Simulation summary

Within r²SCAN+rVV10//rev-vdW-DF2, CH3NH2 adsorbed on Si-terminated IrSi(011) (axes b < a < c) (remark: the same calculation in rev-vdW-DF2 missed its lab check on binding energies) is found to have a harmonic ΔG_ads at 200 °C, 10 Pa of -0.54 eV, a harmonic ΔG_ads at 300 °C, 10 Pa of -0.30 eV and a harmonic ΔG_ads at 400 °C, 10 Pa of -0.05 eV.
the CH3NCH2 adsorbate on a Ni/Si-terminated NiSi(010) slab (bulk axes b < a < c) was studied in rev-vdW-DF2 (remark: this method missed its lab check on binding energies), where its harmonic ΔG_ads at 200 °C, 10 Pa equals -1.04 eV, its harmonic ΔG_ads at 300 °C, 10 Pa equals -0.76 eV and its harmonic ΔG_ads at 400 °C, 10 Pa equals -0.48 eV.
Si-terminated PtSi(011) slab (axes b < a < c) carrying adsorbed SiHF3 was studied in optB88-vdW//rev-vdW-DF2 (remark: the same calculation in rev-vdW-DF2 missed its lab check on binding energies), where its harmonic ΔG_ads at 200 °C, 10 Pa equals 0.80 eV, its harmonic ΔG_ads at 300 °C, 10 Pa equals 1.01 eV and its harmonic ΔG_ads at 400 °C, 10 Pa equals 1.22 eV.
CH3F_ads on platinum (111) was studied in optB88-vdW//rev-vdW-DF2 (remark: the same calculation in rev-vdW-DF2 missed its lab check on binding energies), where its harmonic ΔG_ads at 200 °C, 10 Pa equals 0.70 eV, its harmonic ΔG_ads at 300 °C, 10 Pa equals 0.89 eV and its harmonic ΔG_ads at 400 °C, 10 Pa equals 1.08 eV.
Within optB88-vdW//rev-vdW-DF2, SiF2(CH3)2 adsorbed on Mo(110) (remark: the same calculation in rev-vdW-DF2 missed its lab check on binding energies) is found to have a harmonic ΔG_ads at 200 °C, 10 Pa of 0.62 eV, a harmonic ΔG_ads at 300 °C, 10 Pa of 0.86 eV and a harmonic ΔG_ads at 400 °C, 10 Pa of 1.08 eV.
Within r²SCAN+rVV10//rev-vdW-DF2, SiBr4 on Si-terminated Mo3Si(110) (remark: the same calculation in rev-vdW-DF2 missed its lab check on binding energies) is found to have a harmonic ΔG_ads at 200 °C, 10 Pa of 0.60 eV, a harmonic ΔG_ads at 300 °C, 10 Pa of 0.85 eV and a harmonic ΔG_ads at 400 °C, 10 Pa of 1.09 eV.
SiF3CH3/MoSi2(110) (tetragonal phase, Mo/Si-terminated) was studied in rev-vdW-DF2 (remark: this method missed its lab check on binding energies), where its harmonic ΔG_ads at 200 °C, 10 Pa equals 0.76 eV, its harmonic ΔG_ads at 300 °C, 10 Pa equals 0.99 eV and its harmonic ΔG_ads at 400 °C, 10 Pa equals 1.21 eV.
Within RPBE//rev-vdW-DF2, cyclo[C(CH2CH3)CH2CH2CHCHCH] adsorbed on Ru(10-15) (remark: the same calculation in rev-vdW-DF2 missed its lab check on binding energies) is found to have a harmonic ΔG_ads at 200 °C, 10 Pa of -0.02 eV, a harmonic ΔG_ads at 300 °C, 10 Pa of 0.27 eV and a harmonic ΔG_ads at 400 °C, 10 Pa of 0.56 eV.
Within r²SCAN+rVV10//rev-vdW-DF2, RuO4* on mixed Ru/Si-terminated RuSi(110) (CsCl structure) (remark: the same calculation in rev-vdW-DF2 missed its lab check on binding energies) is found to have a harmonic ΔG_ads at 200 °C, 10 Pa of -4.10 eV, a harmonic ΔG_ads at 300 °C, 10 Pa of -3.83 eV and a harmonic ΔG_ads at 400 °C, 10 Pa of -3.56 eV.
Within RPBE//rev-vdW-DF2, AlHF2_ads on rhodium (111) (remark: the same calculation in rev-vdW-DF2 missed its lab check on binding energies; a bond is so stretched that an adsorbate may be little more than its pieces) is found to have a harmonic ΔG_ads at 200 °C, 10 Pa of -0.51 eV, a harmonic ΔG_ads at 300 °C, 10 Pa of -0.27 eV and a harmonic ΔG_ads at 400 °C, 10 Pa of -0.03 eV.
Within optB88-vdW//rev-vdW-DF2, CHCCHCO_ads on cobalt (0001) (remark: the same calculation in rev-vdW-DF2 missed its lab check on binding energies) is found to have a harmonic ΔG_ads at 200 °C, 10 Pa of -2.18 eV, a harmonic ΔG_ads at 300 °C, 10 Pa of -1.87 eV and a harmonic ΔG_ads at 400 °C, 10 Pa of -1.56 eV.
AlH(N(CH3)2)2 adsorbed on Al-terminated Al3Ta(110) was studied in r²SCAN+rVV10//rev-vdW-DF2 (remark: the same calculation in rev-vdW-DF2 missed its lab check on binding energies), where its harmonic ΔG_ads at 200 °C, 10 Pa equals -1.74 eV, its harmonic ΔG_ads at 300 °C, 10 Pa equals -1.42 eV and its harmonic ΔG_ads at 400 °C, 10 Pa equals -1.11 eV.
HCHO adsorbed on Si/Ti-terminated C54-TiSi2(131) (axes a < b < c) was studied in RPBE//rev-vdW-DF2 (remark: the same calculation in rev-vdW-DF2 missed its lab check on binding energies), where its harmonic ΔG_ads at 200 °C, 10 Pa equals -0.34 eV, its harmonic ΔG_ads at 300 °C, 10 Pa equals -0.08 eV and its harmonic ΔG_ads at 400 °C, 10 Pa equals 0.18 eV.
HCOOH_ads on tungsten (110) was studied in r²SCAN+rVV10//rev-vdW-DF2 (remark: the same calculation in rev-vdW-DF2 missed its lab check on binding energies), where its harmonic ΔG_ads at 200 °C, 10 Pa equals -0.77 eV, its harmonic ΔG_ads at 300 °C, 10 Pa equals -0.49 eV and its harmonic ΔG_ads at 400 °C, 10 Pa equals -0.22 eV.
CHCOH_ads on iridium (211) was studied in RPBE//rev-vdW-DF2 (remark: the same calculation in rev-vdW-DF2 missed its lab check on binding energies), where its harmonic ΔG_ads at 200 °C, 10 Pa equals -1.63 eV, its harmonic ΔG_ads at 300 °C, 10 Pa equals -1.34 eV and its harmonic ΔG_ads at 400 °C, 10 Pa equals -1.05 eV.
Within rev-vdW-DF2, CH3F adsorbed on Al-terminated θ-CuAl2(001) (remark: this method missed its lab check on binding energies) is found to have a harmonic ΔG_ads at 200 °C, 10 Pa of 0.77 eV, a harmonic ΔG_ads at 300 °C, 10 Pa of 0.96 eV and a harmonic ΔG_ads at 400 °C, 10 Pa of 1.15 eV.